{"compound": "CoAgCu3", "space_group": "R3m", "system": "-3% biaxial strain in the (0001) plane", "method": "r²SCAN", "mean atomic volume [Å³ per atom]": 12.2}